Calculated properties

Q: What does PET-MAD (on structures that it relaxed, not DFT) give for the LaN2Zr(10-14) surface in R-3m, #166?
A: The MLIP activation barrier Ea for CH4 dissociation from the gas phase at MLIP-optimized geometries is 0.58 eV and the MLIP activation barrier Ea for dissociation of adsorbed CH4 at MLIP-optimized geometries is 0.81 eV.